{"compound": "CH₂CCH₂/Cl-covered δ-Ni₂Si(100) (b < a < c, Ni-terminated, 1.9 Cl/nm²)", "system": "lateral cell area: 1.05 nm²", "method": "rev-vdW-DF2", "remark": "the layer rearranges into a higher form than its reference, and a lower one may exist", "shortest bond from adsorbate C to surface Ni [Å]": 2.00, "longest C-H bond length within the adsorbate [Å]": 1.10, "longest C-C bond length within the adsorbate [Å]": 1.40}